GeSb2Te4, sheet by LDA → ionization energy 5.1 eV
La4AgHgCu2Sb8 (I-42m) by PBE → mixing enthalpy with respect to P-4m2 La2AgCuSb4 and P-4m2 La2HgCuSb4 -11.50 meV per atom
CHf2Sn MAX phase (P63/mmc), neutral Sn antisite on the Hf site, 32-site supercell by r2SCAN → density of states within about 0.4 eV of the Fermi energy 0.309 states/eV per atom
GeSi7 (R3), neutral Ge vacancy, 32-site supercell by GFN1-xTB (tight binding) → density of states within about 0.4 eV of the Fermi energy 0.288 states/eV per atom